Computed values

compound & case & method & remark & vibrational frequency of He in the fixed host (lowest of three modes) [cm⁻¹] & vibrational frequency of He in the fixed host (middle of three modes) [cm⁻¹] & vibrational frequency of He in the fixed host (highest of three modes) [cm⁻¹] \\
\hline
excess helium atom in a-Ti35Al15N50 & in one cell, at the highest saddle of the easiest endless path, with nearby atoms Ti 1.81, Ti 1.93, N 2.02, N 2.08 Å away & r²SCAN & a learned potential made the glass; no mode is imaginary here, as the unstable one also moves the host & 421 & 785 & 908 \\